First-principles data

antiperovskite SnSr3O by PBEsol => mean atomic volume 26.4 A^3/atom